DFT results

HSE06 gives LaLuTiO5 (space group Pnma) a cell volume per atom of 14.1 A^3/atom.